{"compound": "Si-terminated bare CoSi2(111) surface (outermost trilayer Si-Co-Si)", "system": "Nb atom (in Cl3Nb; bonded to 3 Cl, and to 4 Si and 3 Co of the surface) of reacted NbCl5 (split into Cl3Nb (on Co and Si) and 2 × Cl (on Si)), adsorbed at an areal density of 0.91/nm²", "method": "PBEsol ΔSCF on r2SCAN+rVV10 geometries", "remark": "not checked against measurements; other products may be lower; less sure for a transition metal in a compound", "core-level Nb 3d5/2 binding-energy shift (relative to Nb bonded to 5 Cl in gaseous NbCl5, after adding the adsorbate-free surface's work function) [eV]": -5.28}
{"compound": "bare Cu(111)", "system": "Nb atom (bonded to 5 F, and to Cu of the surface) of intact adsorbed NbF5, coverage 1.14 per nm²", "method": "RPBE ΔSCF on r2SCAN+rVV10 geometries", "remark": "not checked against measurements; less sure for a transition metal in a compound", "core-level Nb 3d5/2 binding-energy shift (relative to Nb bonded to 5 F in gaseous NbF5, after adding the adsorbate-free surface's work function) [eV]": -5.03}